Computed values

We ran r²SCAN on Pd3Cu2In [Cmmm] and found that its Pd 4d partial density of states at the Fermi level per eV per Pd atom is 0.17, its Cu 3d partial density of states at the Fermi level per eV per Cu atom is 0.12, its In 5s partial density of states at the Fermi level per eV per In atom is 0.054 and its In 5p partial density of states at the Fermi level per eV per In atom is 0.35.
We ran r²SCAN on Zr4GaSn [P4/mcc] and found that its Zr 4d partial density of states at the Fermi level per eV per Zr atom is 0.92, its Ga 4s partial density of states at the Fermi level per eV per Ga atom is 0.012, its Ga 4p partial density of states at the Fermi level per eV per Ga atom is 0.35, its Sn 5s partial density of states at the Fermi level per eV per Sn atom is 0.012 and its Sn 5p partial density of states at the Fermi level per eV per Sn atom is 0.15.
When CaLaP [I4/mmm, tetragonal] is calculated with r²SCAN+rVV10, the Ca 3d partial density of states at the Fermi level per eV per Ca atom is 0.18, the La 5d partial density of states at the Fermi level per eV per La atom is 1.60, the La 4f partial density of states at the Fermi level per eV per La atom is 0.080 and the P 3p partial density of states at the Fermi level per eV per P atom is 0.082.
When ordered Sr$_{0.5}$Ca$_{1.5}$Ni [C2/m, monoclinic] is calculated with r²SCAN+rVV10, the Sr 4d partial density of states at the Fermi level per eV per Sr atom is 0.51, the Ca 3d partial density of states at the Fermi level per eV per Ca atom is 0.37 and the Ni 3d partial density of states at the Fermi level per eV per Ni atom is 0.57.
When FeGeIrO6 [P-31c] is calculated with r²SCAN+U, the Fe 3d partial density of states at the Fermi level per eV per Fe atom is 0.014, the Ge 4s partial density of states at the Fermi level per eV per Ge atom is 0.021, the Ge 4p partial density of states at the Fermi level per eV per Ge atom is 0.012, the Ir 5d partial density of states at the Fermi level per eV per Ir atom is 0.78 and the O 2p partial density of states at the Fermi level per eV per O atom is 0.11.
We ran r²SCAN+U on Mg$_{6}$CrVO$_{8}$ [P4/mmm, tetragonal] and found that its Cr 3d partial density of states at the Fermi level per eV per Cr atom is 0.79, its V 3d partial density of states at the Fermi level per eV per V atom is 0.007 and its O 2p partial density of states at the Fermi level per eV per O atom is 0.024.
When Zr$_{3}$Ru$_{2}$Ir [P4/mmm, tetragonal] is calculated with r²SCAN, the Zr 4d partial density of states at the Fermi level per eV per Zr atom is 0.34, the Ru 4d partial density of states at the Fermi level per eV per Ru atom is 0.42 and the Ir 5d partial density of states at the Fermi level per eV per Ir atom is 0.47.
When HfAgB [Cmcm, orthorhombic] is calculated with r²SCAN, the Hf 5d partial density of states at the Fermi level per eV per Hf atom is 0.52, the Ag 4d partial density of states at the Fermi level per eV per Ag atom is 0.043 and the B 2p partial density of states at the Fermi level per eV per B atom is 0.073.
We ran r²SCAN on Y$_{4}$Ni$_{3}$Pd [Pmm2, orthorhombic] and found that its Y 4d partial density of states at the Fermi level per eV per Y atom is 0.79, its Ni 3d partial density of states at the Fermi level per eV per Ni atom is 0.33 and its Pd 4d partial density of states at the Fermi level per eV per Pd atom is 0.11.
When Ba$_{2}$Pd$_{4}$AgGe$_{3}$ [P$\bar{4}$m2, tetragonal] is calculated with r²SCAN, the Ba 5d partial density of states at the Fermi level per eV per Ba atom is 0.49, the Pd 4d partial density of states at the Fermi level per eV per Pd atom is 0.27, the Ag 4d partial density of states at the Fermi level per eV per Ag atom is 0.058, the Ge 4s partial density of states at the Fermi level per eV per Ge atom is 0.043 and the Ge 4p partial density of states at the Fermi level per eV per Ge atom is 0.72.
We ran r²SCAN on ScPd$_{2}$Cd [Fm$\bar{3}$m, cubic] and found that its Sc 3d partial density of states at the Fermi level per eV per Sc atom is 0.82, its Pd 4d partial density of states at the Fermi level per eV per Pd atom is 0.19 and its Cd 4d partial density of states at the Fermi level per eV per Cd atom is 0.009.
When Cu2MgMnS4 [I-42m] is calculated with r²SCAN, the Cu 3d partial density of states at the Fermi level per eV per Cu atom is 0.42, the Mn 3d partial density of states at the Fermi level per eV per Mn atom is 0.32 and the S 3p partial density of states at the Fermi level per eV per S atom is 0.34.